Simulation summary

Within RPBE ΔSCF on r2SCAN+rVV10 geometries, a surface Mo atom (bonded to 10 Mo, and to Cl and Al of the adsorbate; level with the adsorbate-free surface's top heavy atom) beside intact adsorbed AlMe2Cl on bare Mo(110) (coverage 0.89 per nm²) (remark: its lab check passed, but had no case like this; at best metastable, as a reacted form is lower) is found to have a Mo 3d5/2 BE (vs. EF, one-point calibration to experiment) of 227.69 eV and a Mo 3d5/2 BE shift from the substrate signal of -0.20 eV.